Calculated properties

MACE-MPA-0+D3(BJ) (machine-learned potential) gives rhombohedral Al2 Ba1 Ge1 O6 (R3̄, rhombohedral) a lowest optical-branch frequency at the BZ center (negative for an imaginary mode) of 55.08 cm-1.

PET-OMAD-S (machine-learned potential) gives tetragonal ordered Ta₁.₅Nb₀.₅Mo (P4/mmm, tetragonal) a volume per atom of 16.7 Å3/atom.